Calculated properties

With HSE06 hybrid DFT, we obtain for Ga_i in zinc blende Si0.5Ge0.5 in F-43m, No. 216 (atomically ordered alloy, minimum-energy site along the migration pathway) (remark: not checked against measurements) a charge-state +1 relaxation volume, Fermi level pinned to the valence band edge of 18.2 Å^3 and a defect relaxation volume in charge state +1 at E_F = E_CBM of 15.4 Å^3.

Calculations on Si on Zr's site in monoclinic ZrO2 in P21/c (in its lowest form at each charge) with HSE06 hybrid DFT (remark: not checked against measurements) yield a charge-state -1 relaxation volume, Fermi level pinned to the valence band edge of 3.4 Å^3 and a defect relaxation volume in charge state -1 at E_F = E_CBM of 4.0 Å^3.

Calculations on N_As at the ESF on the (111) plane in GaAs in F-43m, No. 216 (defect charge of 0) with r²SCAN (VASP) yield a relaxation volume Ω_rel in the bulk-like region distant from the fault of -28.8 Å^3.

Calculations on a substitutional vanadium atom in Pt with DFT (PBEsol) (remark: this method missed its lab check) yield a defect relaxation volume of -2.5 Å^3, a biaxial strain coefficient of the formation energy, (111) plane, tensile strain positive of 36 meV/% and a dE_f/dε (uniaxial stress ∥ [100], tensile ε > 0) of 8 meV/%.